tetragonal AgPbSeF [P4/nmm, No. 129] | r2SCAN+rVV10 | magnetization M 0.00 μB/atom
Cu2NiF6 [P21/c] | r2SCAN+U | maximum atomic magnetic moment μ_max 1.72 μB | magnetization 0.00 T | energy change from FM to the most stable non-FM ordering -22 meV per magnetic atom
RhSbO4 [I41md] | r2SCANh | theoretical band gap 1.81 eV
CdI2-type cobalt(II) iodide | HSE06 | theoretical lowest direct bandgap 2.76 eV
tetragonal TlCuSe [P4/nmm, No. 129] | vdW-DF3-opt2 | V/N 22.6 Å³ per atom
monoclinic BaCaB4O8 [P2, No. 3] | r²SCAN | V/N 12.5 Å³ per atom
triclinic Mg2Be5Se2I10 [P1, No. 1] | r²SCAN | formation energy -0.84 eV per atom
CdMnWI7 [C2/m] | r2SCAN+U+rVV10 | V/N 36.6 Å³ per atom
orthorhombic NaSbTe2 [Fdd2, No. 43] | r²SCAN | formation energy -0.54 eV per atom
trigonal Ru8H3 [P-3m1, No. 164], treated as non-magnetic | PBE | G 164 GPa | elastic modulus (E) 415 GPa
tetragonal Ti4NiCd [P4/mmm, No. 123] | r²SCAN | G 44 GPa | elastic modulus (E) 117 GPa
PbCuI3 [R-3] | r2SCAN+rVV10 | G 7 GPa | elastic modulus (E) 19 GPa
Lu3Ru9Ge2B4 [P6/mmm] | r²SCAN | formation energy -0.49 eV per atom
tetragonal BaPd2As2 [P4/mmm, No. 123] | PBE | formation energy -0.77 eV per atom
Zr5OsC3 [P4/nmm] | r²SCAN | magnetization M 0.00 μB/atom
monoclinic FeSiF6 [C2, No. 5] | r2SCAN+U | volumetric mass density 3.78 g/cm3 | formation energy ΔE_cp relative to the most competing phases 17 meV per atom
monoclinic Ni3Al2F15 [Cm, No. 8] | r2SCAN+U | V/N 11.9 Å³ per atom
Ca4Ag4Al [I4/mmm] | r²SCAN | volumetric mass density 4.34 g/cm3 | formation energy ΔE_cp relative to the most competing phases 35 meV per atom | cohesive energy 2.89 eV per atom | Fermi-level density of states 0.62 per eV per atom
hexagonal UNi [P63/mmc, No. 194] | r²SCAN | formation energy -0.03 eV per atom
MnCo3N [Pm-3m] | PBE | V/N 10.6 Å³ per atom
cubic Pt2Si (diplatinum silicide) [Fm-3m, No. 225] | PBE | formation energy -0.70 eV per atom [experimental value: Pt2Si (I4/mmm): formation enthalpy -213 kJ/mol (298 K)]
chalcopyrite zinc tin phosphide [I-42d, No. 122] | an optimally tuned hybrid (PBE-based) | optimally tuned short-range exact-exchange fraction 21.7 % | Wannier function spread (tuning orbital) 3.04 Å²
tetragonal Tl2Sn3Te10 [I422, No. 97] | r²SCAN | volumetric mass density 6.41 g/cm3 | formation energy ΔE_cp relative to the most competing phases 32 meV per atom | cohesive energy 2.61 eV per atom
Lu2BiO3F3 [Imm2] | HSE06 | theoretical lowest direct bandgap 4.41 eV | volumetric mass density 9.00 g/cm3
cubic perovskite rubidium calcium fluoride | r²SCAN | G 29.7 GPa | elastic modulus (E) 76 GPa [experimental value: shear modulus 27.28 GPa (cubic perovskite, 298 K, Hill average of measured single-crystal elastic constants, ultrasonic pulse)]
orthorhombic ScNiAlSi [Cmc21, No. 36] | PBE | magnetization M 0.00 μB/atom
orthorhombic Sr4N2Se [Cmcm, No. 63] | r²SCAN | formation energy -1.14 eV per atom
tetragonal CdNi2O4 [I41/a, No. 88] | r2SCAN+U | magnetization M 0.29 μB/atom
tetragonal HfOClF [P42/mmc, No. 131] | r²SCAN | V/N 20.4 Å³ per atom
trigonal IrSeBr [P-3, No. 147] | r2SCAN+D4 | magnetization M 0.00 μB/atom
orthorhombic Rb2Zn3S4 [Ibam, No. 72] | DD-r2SCANH with spin-orbit coupling | theoretical band gap 4.68 eV
ScCrS2 [P-3m1] | r²SCAN | volumetric mass density 3.83 g/cm3 | formation energy ΔE_cp relative to the most competing phases 93 meV per atom | cohesive energy 4.86 eV per atom | Fermi-level density of states 0.31 per eV per atom